Calculated properties

formula, system, functional, remark, O 1s XPS peak position on a binding-energy scale zeroed at the adsorbate-free surface's vacuum level and calibrated with one measured line [eV], ΔBE(O 1s) vs. the substrate peak [eV]
"dried amorphous SiO2 surface with strained, exposed Si and a free OH density of 1.4 nm⁻²", "surface O atom (bonded to Si, and to Si of the adsorbate; 0.8 Å below the adsorbate-free surface's top heavy atom) beside reacted Si2H6 (split into H5Si2 (on O) and H (on Si)), coverage = 0.69/nm2", HSE06 ΔSCF on r²SCAN+rVV10 geometries, "its lab check passed, but had no case like this; one small patch, and a learned potential made the glass; the surface is metastable, as it has a lower form; other products may be lower", 537.56, -0.60